First-principles data

BaAgSO [Pmmm]
functional: HSEsol
remark: doubtful: the cell and its end members may not have kept one structure
energy of mixing from BaAgO2 and BaAgS2 in the P4/mmm structure: 207.3 meV/atom